Relaxed structures from a DFT study of these cases:
- a Si dangling bond (backed by two Si and one Ge, a centre of the Pb family) with added OH near the interface of SiO2 on Si0.5Ge0.5(001) strained to Si
- a Si dangling bond (backed by two Si and one Ge, a centre of the Pb family) near the interface of SiO2 on Si0.5Ge0.5(001) strained to Si

They can include metastable forms and reference structures, such as a clean host or a free molecule. Learned potentials proposed many of the starting structures, and made any amorphous part.

A periodic cell (Ge44H6O70Si89), relaxed in r2SCAN:
209
Lattice="10.8886 0 0 0 10.8886 0 0.5626 0.159 30.5215" pbc="T T T"
O 2.863 8.171 0.122
O 8.382 2.68 0.239
Si 4.385 4.152 0.624
Si 1.688 7.098 0.572
Si 3.939 9.33 0.611
Si 1.317 1.254 0.693
Si 7.287 1.553 0.748
Si 7.498 7.365 0.749
Si 9.143 9.111 0.738
Si 9.447 3.796 0.833
Si 2.793 5.408 1.858
Ge 5.62 8.245 1.935
Si 2.818 0.01 1.984
Ge 5.725 2.817 2.034
Si 8.312 5.513 1.984
Ge 0.143 8.249 1.956
Si 8.285 10.836 2.105
Ge 0.106 2.647 2.166
Ge 4.22 1.411 3.345
Ge 4.202 6.782 3.294
Si 1.529 4.103 3.385
Ge 9.711 6.813 3.417
Si 1.494 9.582 3.417
Si 7.019 4.183 3.46
Si 6.88 9.574 3.471
Ge 9.62 1.285 3.551
Si 2.88 8.203 4.728
Si 2.892 2.792 4.775
Si 8.322 2.792 4.841
Ge 0.172 5.424 4.838
Ge 5.558 5.461 4.823
Si 8.31 8.22 4.783
Ge 5.536 0.037 4.856
Ge 0.154 10.841 4.924
Ge 1.557 1.422 6.224
Ge 6.964 1.426 6.233
Si 4.193 4.113 6.226
Si 9.662 4.102 6.241
Ge 1.569 6.849 6.198
Ge 6.976 6.857 6.214
Si 4.16 9.541 6.204
Si 9.616 9.517 6.261
Ge 5.588 2.805 7.643
Si 8.308 5.446 7.61
Si 2.87 5.46 7.627
Ge 0.156 8.205 7.63
Ge 5.585 8.255 7.624
Si 2.852 10.887 7.619
Si 8.296 10.905 7.629
Ge 0.162 2.797 7.655
Ge 4.196 1.39 9.011
Ge 9.645 1.393 9.043
Si 6.989 4.13 9.04
Ge 4.205 6.848 9.04
Ge 9.654 6.811 9.024
Si 1.518 9.565 9.035
Si 6.959 9.593 9.045
Si 1.537 4.146 9.052
Si 2.873 2.782 10.409
Si 8.317 2.797 10.45
Ge 5.611 5.463 10.442
Si 2.865 8.25 10.441
Si 8.315 8.223 10.388
Ge 11.045 5.469 10.479
Ge 5.576 10.935 10.458
Ge 11.032 10.89 10.454
Ge 1.566 1.398 11.836
Si 4.202 4.118 11.803
Ge 7.005 6.868 11.84
Si 9.613 9.544 11.811
Si 4.18 9.605 11.849
Ge 6.96 1.442 11.88
Si 9.657 4.123 11.861
Ge 1.541 6.889 11.893
Ge 11.062 2.773 13.225
Si 2.924 5.455 13.221
Ge 5.6 8.288 13.2
Si 8.27 10.848 13.209
Ge 5.542 2.842 13.287
Si 8.339 5.484 13.257
Ge 11.001 8.298 13.281
Si 2.882 10.934 13.306
Ge 9.664 1.305 14.543
Si 1.61 4.095 14.593
Si 6.949 4.208 14.646
Ge 4.267 6.883 14.605
Ge 9.655 6.869 14.704
Si 1.485 9.642 14.706
Si 6.937 9.566 14.684
Ge 4.223 1.416 14.761
Si 8.254 2.692 15.826
Ge 11.151 5.447 15.963
Si 2.805 8.179 15.965
Si 2.976 2.918 16.14
Ge 5.756 5.688 16.121
Si 8.271 8.245 16.105
Si 10.995 10.961 16.089
Ge 5.605 10.89 16.182
Si 9.74 3.94 17.044
Si 7.3 1.209 17.386
O 2.198 2.239 17.441
Si 4.161 4.545 17.35
Si 1.793 6.586 17.368
Si 3.999 9.552 17.38
Si 9.431 9.787 17.382
Si 0.729 1.609 17.73
Ge 6.959 7.127 17.775
O 8.402 0.093 17.89
O 10.591 2.858 17.929
H 8.959 4.818 17.908
O 2.985 5.575 17.884
O 2.826 10.456 18.123
O 4.976 3.972 18.644
O 6.809 2.053 18.693
O 1.07 7.214 18.681
O 9.963 8.983 18.72
Si 5.363 8.493 18.899
H 3.049 10.982 18.897
O 0.602 0.866 19.164
Si 6.287 3.408 19.409
Si 10.636 7.701 19.468
O 7.499 4.477 19.564
O 9.598 6.447 19.559
Si 8.021 6.025 19.71
O 5.954 9.789 19.749
O 4.743 7.48 20.046
Si 11.005 1.117 20.681
O 9.391 1.028 20.939
O 5.795 3.047 20.886
O 11.113 8.167 20.943
O 0.647 2.559 21.151
O 4.669 0.71 21.305
O 7.747 6.374 21.29
Si 5.675 10.335 21.253
O 0.776 10.766 21.501
O 3.228 2.85 21.552
Si 4.552 7.612 21.655
Si 4.703 2.267 21.768
O 1.614 4.913 21.874
O 7.081 10.815 21.858
O 3.025 7.227 22.022
Si 10.986 9.384 22.001
Si 8.642 0.18 22.115
Si 1.752 3.291 22.064
O 4.958 9.13 22.076
O 9.396 9.64 22.236
O 5.489 6.59 22.472
Si 6.998 6.076 22.7
Si 2.343 5.999 22.826
O 7.002 4.503 23.116
O 5.228 2.464 23.289
O 0.822 9.031 23.39
O 8.774 0.975 23.51
O 1.452 2.813 23.576
O 3.5 5.167 23.596
O 7.621 6.925 23.931
O 1.36 6.555 23.976
Si 6.23 3.457 24.098
H 1.922 3.218 24.312
Si 0.655 7.899 24.522
O 9.998 7.574 24.733
O 7.244 2.535 24.949
Si 8.144 1.191 24.976
Si 3.954 5.088 25.136
O 5.371 4.326 25.161
Si 8.547 7.15 25.236
O 7.258 10.772 25.395
O 2.778 4.201 25.821
O 4.09 6.56 25.782
O 1.281 8.405 25.908
O 9.378 1.423 25.994
O 8.651 5.75 26.058
O 8.001 8.344 26.197
O 5.481 8.822 26.173
H 2.729 10.467 26.211
Si 6.926 9.543 26.407
O 0.793 2.688 26.663
Si 4.596 7.648 26.875
Si 2.127 9.337 26.927
Si 10.195 2.213 27.135
Si 2.071 3.562 27.122
O 9.38 3.57 27.507
Si 8.98 5.145 27.523
O 3.306 8.378 27.535
O 3.156 2.609 27.843
O 5.318 4.161 27.918
O 6.942 10.178 27.905
O 5.482 6.832 27.971
O 1.67 4.774 28.103
O 1.148 9.921 28.08
O 5.422 1.462 28.241
O 10.215 6.01 28.159
O 10.394 1.155 28.352
O 7.644 5.311 28.414
Si 4.606 2.826 28.519
Si 6.05 5.45 28.6
Si 6.191 0.236 28.982
Si 0.608 5.54 29.044
Si 11.057 10.743 29.071
O 9.933 9.737 29.678
O 1.411 6.749 29.763
H 7.753 7.302 29.84
O 5.123 10.22 29.802
O 7.275 0.918 29.963
O 4.453 3.128 30.106
O 10.928 4.49 30.12
H 2.43 2.316 30.205
O 5.724 5.417 30.195
O 0.97 0.328 30.388

A periodic cell (Ge44H6O70Si89), relaxed in r2SCAN:
209
Lattice="10.8886 0 0 0 10.8886 0 0.5626 0.159 30.5215" pbc="T T T"
O 2.872 8.161 0.13
O 8.382 2.67 0.248
Si 4.41 4.146 0.615
Si 1.7 7.086 0.582
Si 3.945 9.322 0.62
Si 1.325 1.244 0.693
Si 9.152 9.104 0.749
Si 7.291 1.539 0.755
Si 9.447 3.785 0.843
Si 7.511 7.353 0.759
Si 2.812 5.396 1.859
Ge 5.63 8.235 1.94
Ge 5.732 2.805 2.041
Si 8.319 5.502 1.999
Ge 0.153 8.236 1.965
Si 2.822 10.887 1.991
Si 8.292 10.826 2.116
Ge 0.111 2.633 2.169
Ge 4.214 6.771 3.302
Ge 4.227 1.398 3.352
Si 1.542 4.088 3.386
Ge 9.723 6.8 3.428
Si 1.506 9.567 3.426
Si 7.027 4.167 3.473
Si 6.889 9.561 3.481
Ge 9.629 1.273 3.562
Si 2.891 8.191 4.74
Si 2.901 2.779 4.783
Ge 0.186 5.407 4.847
Ge 5.567 5.448 4.832
Si 8.319 8.205 4.794
Si 8.334 2.779 4.856
Ge 0.167 10.827 4.93
Ge 5.545 10.912 4.865
Ge 1.566 1.408 6.232
Ge 6.975 1.409 6.245
Si 4.203 4.099 6.234
Ge 1.58 6.835 6.21
Ge 6.987 6.84 6.225
Si 4.171 9.528 6.218
Si 9.677 4.086 6.259
Si 9.632 9.501 6.267
Si 2.884 5.447 7.637
Si 8.316 5.429 7.626
Ge 0.162 8.185 7.643
Ge 5.598 8.238 7.637
Si 2.858 10.874 7.63
Si 8.319 10.889 7.633
Ge 0.181 2.78 7.674
Ge 5.597 2.792 7.653
Ge 4.2 1.381 9.021
Ge 9.663 6.789 9.045
Si 1.525 9.549 9.044
Si 6.992 9.57 9.044
Ge 9.657 1.376 9.061
Si 1.558 4.134 9.07
Si 6.995 4.113 9.058
Ge 4.217 6.831 9.055
Si 2.901 2.784 10.438
Si 2.869 8.231 10.449
Si 8.325 8.198 10.415
Ge 5.612 10.923 10.429
Si 8.329 2.783 10.468
Ge 5.618 5.445 10.467
Ge 11.052 5.441 10.496
Ge 11.041 10.867 10.474
Ge 1.575 1.397 11.837
Si 9.625 9.516 11.84
Si 4.235 9.584 11.805
Ge 6.962 1.423 11.882
Si 4.228 4.11 11.864
Si 9.666 4.101 11.894
Ge 7.019 6.833 11.874
Ge 1.543 6.865 11.905
Ge 5.588 8.25 13.207
Si 8.252 10.824 13.21
Si 2.976 10.949 13.224
Ge 11.053 2.732 13.261
Ge 5.611 2.844 13.339
Si 2.91 5.446 13.262
Si 8.36 5.464 13.31
Ge 11.013 8.264 13.314
Ge 9.621 1.264 14.569
Si 1.563 4.099 14.63
Ge 4.242 6.885 14.648
Si 1.608 9.652 14.571
Si 6.914 9.54 14.678
Ge 4.24 1.427 14.764
Si 7.017 4.179 14.755
Ge 9.65 6.851 14.778
Si 0.325 0.143 15.928
Si 8.347 2.682 15.995
Si 2.792 8.224 16.002
Si 2.988 2.949 16.137
Ge 11.099 5.401 16.078
Ge 5.724 5.661 16.137
Si 8.19 8.203 16.12
Ge 5.605 10.872 16.17
O 10.698 9.884 16.998
Si 10.069 3.622 17.244
Si 7.282 1.15 17.42
Si 4.111 4.573 17.376
Si 1.742 6.627 17.392
Si 3.995 9.608 17.426
Si 0.647 1.822 17.52
O 2.242 2.259 17.484
Si 9.246 9.573 17.623
Ge 6.902 7.077 17.778
O 2.951 5.624 17.916
O 8.384 10.928 17.946
H 2.972 0.662 18.09
O 3.006 10.603 18.288
H 9.704 3.943 18.635
O 6.691 1.956 18.712
O 4.9 3.931 18.653
O 0.951 7.264 18.671
Si 5.352 8.489 18.918
O 11.133 1.154 18.95
O 9.578 8.772 19.007
Si 6.224 3.351 19.384
O 7.473 4.391 19.405
O 9.585 6.209 19.553
Si 10.514 7.55 19.551
Si 7.975 5.923 19.664
O 5.97 9.768 19.767
O 4.751 7.46 20.058
Si 10.901 1.148 20.546
O 5.786 3.07 20.896
O 9.318 1.096 20.957
O 11.017 8.004 21.021
O 0.667 2.505 21.111
O 0.679 10.674 21.148
O 7.669 6.268 21.234
O 4.655 0.725 21.307
Si 5.644 10.34 21.255
O 3.223 2.882 21.556
Si 4.537 7.61 21.662
Si 4.69 2.275 21.769
O 1.557 4.894 21.879
Si 10.937 9.374 21.89
O 7.04 10.823 21.886
Si 1.73 3.27 22.049
O 3.005 7.205 21.982
Si 8.6 0.206 22.12
O 4.913 9.137 22.072
O 9.369 9.673 22.189
O 5.479 6.616 22.513
Si 6.981 6.058 22.69
Si 2.289 6.008 22.803
O 6.976 4.496 23.138
O 5.205 2.463 23.295
O 0.825 9.144 23.284
O 8.745 0.973 23.531
O 1.417 2.775 23.554
O 3.433 5.187 23.603
O 1.3 6.638 23.909
O 7.689 6.916 23.869
Si 6.195 3.454 24.114
H 1.865 3.189 24.298
Si 0.659 8.024 24.438
O 9.999 7.745 24.714
Si 8.112 1.192 24.993
O 7.206 2.535 24.973
Si 3.907 5.098 25.134
O 5.325 4.335 25.157
Si 8.581 7.19 25.191
O 7.225 10.774 25.411
O 2.74 4.202 25.822
O 4.049 6.565 25.788
O 1.344 8.538 25.792
O 9.346 1.429 26.012
O 8.756 5.79 26.005
O 7.953 8.326 26.172
O 5.443 8.827 26.19
H 2.794 10.555 26.298
Si 6.896 9.533 26.41
O 0.785 2.667 26.676
Si 4.552 7.651 26.884
Si 2.134 9.397 26.911
Si 10.175 2.221 27.143
Si 2.06 3.548 27.129
O 9.382 3.599 27.492
Si 9.002 5.181 27.486
O 3.26 8.384 27.535
O 3.163 2.606 27.838
O 5.332 4.151 27.908
O 6.937 10.157 27.914
O 5.427 6.83 27.985
O 1.098 9.933 28.039
O 1.663 4.753 28.119
O 5.429 1.452 28.241
O 10.225 6.026 28.171
O 7.637 5.368 28.327
O 10.36 1.171 28.371
Si 4.615 2.821 28.512
Si 6.049 5.455 28.578
Si 6.192 0.225 28.987
Si 0.609 5.535 29.056
Si 11.041 10.753 29.064
O 9.932 9.742 29.692
O 1.422 6.736 29.776
H 7.774 7.281 29.85
O 5.12 10.216 29.81
O 7.277 0.905 29.969
O 4.467 3.126 30.1
O 10.918 4.488 30.13
H 2.452 2.319 30.225
O 5.768 5.397 30.183
O 0.991 0.327 30.363

A periodic cell (Ge44H6O70Si89), relaxed in r2SCAN:
209
Lattice="10.8886 0 0 0 10.8886 0 0.5626 0.159 30.5215" pbc="T T T"
O 2.867 8.153 0.134
O 8.379 2.663 0.248
Si 4.4 4.141 0.624
Si 1.695 7.078 0.585
Si 3.938 9.315 0.624
Si 1.32 1.232 0.702
Si 9.141 9.097 0.741
Si 7.284 1.536 0.758
Si 9.448 3.777 0.837
Si 7.502 7.343 0.755
Si 2.803 5.388 1.864
Ge 5.623 8.223 1.939
Ge 5.721 2.794 2.043
Si 8.313 5.49 1.992
Ge 0.141 8.225 1.959
Si 2.813 10.873 2
Si 8.28 10.815 2.112
Ge 0.107 2.625 2.172
Ge 4.207 6.759 3.303
Ge 4.219 1.384 3.356
Si 1.535 4.077 3.39
Ge 9.714 6.787 3.425
Si 1.491 9.548 3.426
Si 7.021 4.154 3.468
Si 6.88 9.548 3.48
Ge 9.62 1.259 3.555
Si 2.878 8.171 4.739
Si 2.89 2.761 4.786
Ge 0.173 5.392 4.847
Ge 5.557 5.429 4.828
Si 8.308 8.188 4.791
Si 8.322 2.76 4.852
Ge 0.146 10.804 4.926
Ge 5.533 10.894 4.867
Ge 1.549 1.379 6.221
Ge 6.964 1.391 6.245
Si 4.195 4.081 6.234
Ge 1.57 6.813 6.211
Ge 6.976 6.821 6.219
Si 4.156 9.507 6.215
Si 9.665 4.064 6.254
Si 9.613 9.481 6.27
Si 2.871 5.42 7.64
Si 8.302 5.406 7.617
Ge 0.151 8.166 7.639
Ge 5.579 8.21 7.63
Si 2.839 10.851 7.624
Si 8.291 10.863 7.641
Ge 0.163 2.742 7.662
Ge 5.586 2.77 7.655
Ge 4.177 1.357 9.012
Ge 9.65 6.764 9.03
Si 1.512 9.526 9.045
Ge 9.636 1.348 9.061
Si 1.549 4.081 9.054
Si 6.985 4.094 9.057
Ge 4.206 6.807 9.057
Si 6.95 9.547 9.05
Si 2.889 2.747 10.448
Si 8.302 8.17 10.393
Ge 5.547 10.889 10.441
Si 8.307 2.754 10.468
Ge 5.604 5.417 10.471
Ge 11.035 5.383 10.454
Si 2.856 8.206 10.45
Ge 11.028 10.845 10.473
Ge 1.542 6.779 11.847
Si 9.6 9.485 11.813
Ge 1.563 1.359 11.855
Ge 6.908 1.403 11.863
Si 4.223 4.075 11.872
Si 9.665 4.065 11.883
Ge 7.008 6.815 11.866
Si 4.17 9.57 11.856
Ge 10.968 8.127 13.207
Ge 5.586 8.244 13.199
Si 8.21 10.804 13.159
Ge 11.067 2.724 13.266
Si 2.912 5.417 13.265
Si 8.343 5.417 13.284
Si 2.866 10.889 13.323
Ge 5.567 2.795 13.372
Ge 9.586 1.246 14.489
Ge 4.269 6.863 14.637
Si 1.464 9.448 14.566
Si 1.588 4.074 14.658
Si 7.024 4.148 14.742
Ge 9.645 6.79 14.746
Si 6.917 9.537 14.666
Ge 4.182 1.39 14.823
Si 10.915 10.722 15.845
Si 8.384 2.666 15.969
Si 2.821 8.2 15.994
Ge 11.139 5.414 16.08
Ge 5.816 5.704 16.119
Si 8.272 8.237 16.075
Si 3.026 2.986 16.216
Ge 5.629 10.877 16.183
O 1.023 0.944 16.519
Si 10.081 3.654 17.239
Si 7.325 1.168 17.42
Si 4.233 4.595 17.36
Si 1.842 6.594 17.395
Si 4.003 9.623 17.418
Si 9.443 9.751 17.371
Si 0.774 2.024 17.701
O 2.324 2.571 17.717
Ge 6.966 7.164 17.763
O 3.065 5.624 17.908
O 8.418 10.928 17.915
H 2.999 0.667 18.119
O 3.059 10.617 18.334
O 5.019 3.962 18.639
H 9.651 4.032 18.595
O 6.814 2.003 18.728
O 1.121 7.2 18.721
O 10.002 8.953 18.692
Si 5.379 8.532 18.903
O 11.171 1.214 19.012
Si 6.333 3.4 19.39
O 7.557 4.472 19.421
Si 10.651 7.668 19.45
O 9.61 6.411 19.481
Si 8.028 6.022 19.656
O 5.978 9.83 19.741
O 4.811 7.5 20.056
Si 10.925 1.243 20.608
O 5.867 3.113 20.894
O 11.059 8.141 20.941
O 9.34 1.194 20.995
O 0.693 2.613 21.126
O 7.747 6.327 21.24
Si 5.657 10.408 21.227
O 0.709 10.788 21.23
O 4.668 0.792 21.282
O 3.276 2.974 21.511
Si 4.732 2.343 21.742
Si 4.59 7.666 21.658
O 1.604 4.974 21.883
Si 10.95 9.451 21.882
O 7.051 10.902 21.857
Si 1.792 3.354 22.043
O 3.06 7.27 21.994
Si 8.608 0.264 22.117
O 4.949 9.201 22.056
O 9.369 9.723 22.136
O 5.54 6.678 22.507
Si 7.037 6.109 22.688
Si 2.34 6.076 22.812
O 7.012 4.548 23.143
O 5.223 2.527 23.277
O 0.802 9.179 23.283
O 1.509 2.83 23.543
O 8.757 0.976 23.553
O 3.476 5.243 23.611
O 1.345 6.697 23.917
O 7.747 6.961 23.869
Si 6.221 3.501 24.107
H 1.964 3.231 24.291
Si 0.686 8.072 24.451
O 10.043 7.764 24.779
Si 8.107 1.21 25.005
O 7.22 2.563 24.963
Si 3.928 5.12 25.147
O 5.354 4.372 25.163
Si 8.609 7.219 25.213
O 7.207 10.799 25.419
O 2.76 4.2 25.808
O 4.043 6.575 25.826
O 1.402 8.617 25.775
O 9.335 1.434 26.032
O 8.752 5.812 26.021
O 7.965 8.358 26.179
O 5.448 8.83 26.197
Si 6.894 9.552 26.415
H 2.841 10.612 26.375
O 0.783 2.674 26.66
Si 4.557 7.665 26.91
Si 2.164 9.439 26.938
Si 10.178 2.231 27.148
Si 2.058 3.557 27.112
O 9.389 3.612 27.495
Si 8.998 5.19 27.497
O 3.273 8.408 27.563
O 3.151 2.616 27.837
O 5.315 4.161 27.915
O 6.928 10.169 27.921
O 5.434 6.843 28.009
O 1.648 4.769 28.089
O 1.1 9.944 28.053
O 5.412 1.458 28.247
O 10.212 6.037 28.193
O 7.629 5.359 28.336
O 10.372 1.187 28.381
Si 4.6 2.828 28.516
Si 6.043 5.457 28.592
Si 6.178 0.233 28.993
Si 0.606 5.532 29.055
Si 11.034 10.759 29.074
O 9.919 9.745 29.685
O 1.426 6.725 29.776
H 7.762 7.274 29.847
O 5.11 10.219 29.817
O 7.266 0.912 29.97
O 4.448 3.13 30.103
O 10.928 4.471 30.123
H 2.449 2.293 30.223
O 5.765 5.391 30.196
O 0.97 0.317 30.386

A periodic cell (Ge44H6O70Si89), relaxed in HSE06:
209
Lattice="10.8886 0 0 0 10.8886 0 0.5626 0.159 30.5215" pbc="T T T"
O 2.871 8.164 0.143
O 8.378 2.681 0.262
Si 4.394 4.158 0.628
Si 1.699 7.091 0.587
Si 3.944 9.323 0.63
Si 1.324 1.237 0.699
Si 7.287 1.55 0.76
Si 7.512 7.359 0.773
Si 9.153 9.113 0.752
Si 9.445 3.792 0.851
Si 2.806 5.41 1.871
Ge 5.629 8.237 1.948
Ge 5.721 2.811 2.042
Si 8.315 5.507 2.006
Ge 0.148 8.242 1.967
Si 2.812 10.882 2
Si 8.285 10.833 2.113
Ge 0.114 2.637 2.17
Ge 4.207 6.78 3.308
Ge 4.215 1.405 3.351
Si 1.537 4.098 3.389
Ge 9.715 6.811 3.429
Si 1.495 9.57 3.434
Si 7.016 4.177 3.471
Si 6.884 9.571 3.48
Ge 9.623 1.28 3.558
Si 2.883 8.198 4.74
Si 2.892 2.788 4.782
Si 8.323 2.789 4.845
Ge 0.178 5.417 4.842
Ge 5.559 5.457 4.833
Si 8.312 8.218 4.79
Ge 5.535 0.034 4.86
Ge 0.154 10.835 4.933
Ge 1.557 1.419 6.229
Ge 6.965 1.421 6.236
Si 4.191 4.109 6.232
Si 9.662 4.098 6.243
Ge 1.572 6.842 6.206
Ge 6.978 6.854 6.22
Si 4.159 9.539 6.21
Si 9.613 9.513 6.268
Ge 5.588 2.802 7.644
Si 8.311 5.441 7.61
Si 2.871 5.454 7.633
Ge 0.155 8.2 7.63
Ge 5.585 8.252 7.627
Si 2.852 10.883 7.622
Si 8.294 10.9 7.633
Ge 0.161 2.794 7.657
Ge 4.195 1.388 9.012
Ge 9.642 1.391 9.045
Si 6.99 4.128 9.038
Ge 4.203 6.847 9.042
Ge 9.653 6.807 9.025
Si 1.518 9.562 9.033
Si 6.958 9.591 9.048
Si 1.536 4.143 9.055
Si 2.872 2.78 10.408
Si 8.314 2.796 10.448
Ge 5.611 5.46 10.438
Si 2.861 8.249 10.44
Si 8.313 8.22 10.386
Ge 11.031 10.886 10.45
Ge 11.044 5.467 10.479
Ge 5.575 10.933 10.458
Ge 1.565 1.394 11.832
Si 4.2 4.117 11.797
Ge 7.003 6.866 11.836
Si 9.61 9.542 11.806
Si 4.172 9.605 11.845
Ge 6.958 1.441 11.88
Si 9.652 4.121 11.857
Ge 1.538 6.889 11.893
Ge 11.059 2.771 13.216
Si 2.925 5.455 13.213
Ge 5.594 8.286 13.19
Si 8.268 10.844 13.203
Ge 5.537 2.843 13.283
Si 8.335 5.481 13.251
Ge 10.997 8.3 13.278
Si 2.877 10.931 13.303
Ge 9.662 1.302 14.534
Si 1.61 4.094 14.577
Si 6.944 4.21 14.639
Ge 4.263 6.883 14.601
Ge 9.646 6.87 14.695
Si 1.482 9.642 14.704
Si 6.931 9.563 14.672
Ge 4.219 1.415 14.754
Si 8.251 2.693 15.811
Ge 11.149 5.447 15.942
Si 2.801 8.179 15.961
Si 2.968 2.918 16.127
Ge 5.753 5.691 16.115
Si 8.257 8.243 16.092
Si 10.989 10.959 16.083
Ge 5.602 10.887 16.169
Si 9.735 3.945 17.028
Si 4.152 4.543 17.339
Si 7.296 1.209 17.366
O 2.185 2.236 17.417
Si 1.787 6.581 17.354
Si 3.999 9.55 17.377
Si 9.419 9.785 17.361
Si 0.72 1.613 17.719
Ge 6.953 7.125 17.771
O 8.396 0.093 17.865
O 10.587 2.864 17.903
H 8.957 4.825 17.896
O 2.978 5.573 17.868
O 2.832 10.46 18.111
O 4.971 3.967 18.628
O 6.8 2.057 18.666
O 1.054 7.205 18.66
O 9.95 8.968 18.686
Si 5.359 8.495 18.903
H 3.041 10.957 18.903
O 0.583 0.885 19.156
Si 6.281 3.404 19.389
Si 10.626 7.7 19.447
O 7.491 4.472 19.541
O 9.59 6.448 19.556
Si 8.017 6.015 19.702
O 5.945 9.792 19.747
O 4.752 7.486 20.055
Si 11.002 1.137 20.675
O 5.791 3.04 20.865
O 11.109 8.187 20.91
O 9.393 1.057 20.955
O 0.657 2.573 21.141
Si 5.675 10.34 21.249
O 4.666 0.712 21.301
O 7.743 6.348 21.282
O 3.231 2.858 21.545
O 0.774 10.78 21.481
Si 4.564 7.621 21.663
Si 4.703 2.268 21.755
O 7.083 10.823 21.84
O 1.624 4.92 21.881
O 3.04 7.229 22.025
Si 10.983 9.398 21.971
Si 8.64 0.19 22.111
Si 1.759 3.299 22.059
O 4.962 9.14 22.077
O 9.396 9.652 22.206
O 5.509 6.616 22.486
Si 7.01 6.077 22.702
Si 2.345 6.011 22.83
O 6.989 4.509 23.128
O 5.228 2.467 23.272
O 0.816 9.043 23.357
O 8.761 0.956 23.52
O 1.457 2.811 23.565
O 3.494 5.186 23.613
O 7.666 6.916 23.92
O 1.349 6.577 23.96
Si 6.218 3.454 24.095
H 1.909 3.217 24.307
Si 0.664 7.93 24.505
O 10.012 7.621 24.757
O 7.231 2.528 24.939
Si 8.135 1.189 24.981
Si 3.946 5.086 25.149
O 5.35 4.304 25.163
Si 8.566 7.164 25.237
O 7.251 10.778 25.418
O 2.762 4.208 25.829
O 4.099 6.55 25.802
O 1.322 8.454 25.865
O 9.369 1.439 25.991
O 8.69 5.769 26.061
O 7.989 8.347 26.191
O 5.477 8.818 26.193
H 2.762 10.502 26.257
Si 6.918 9.543 26.42
O 0.796 2.679 26.672
Si 4.591 7.643 26.891
Si 2.139 9.356 26.928
Si 10.193 2.214 27.134
Si 2.067 3.559 27.13
O 9.39 3.579 27.506
Si 8.994 5.154 27.524
O 3.299 8.376 27.536
O 3.165 2.619 27.843
O 5.337 4.155 27.928
O 6.929 10.177 27.918
O 5.469 6.827 27.99
O 1.658 4.758 28.118
O 1.132 9.914 28.068
O 10.222 6.01 28.18
O 10.384 1.145 28.341
O 5.415 1.461 28.269
O 7.649 5.327 28.396
Si 4.609 2.832 28.529
Si 6.058 5.449 28.605
Si 6.188 0.235 29
Si 0.61 5.533 29.064
Si 11.053 10.741 29.066
O 9.94 9.738 29.693
O 1.427 6.728 29.784
O 5.128 10.222 29.829
H 7.777 7.282 29.866
O 7.274 0.917 29.975
O 4.441 3.15 30.108
O 10.92 4.495 30.143
H 2.47 2.297 30.231
O 5.749 5.409 30.201
O 0.978 0.334 30.369
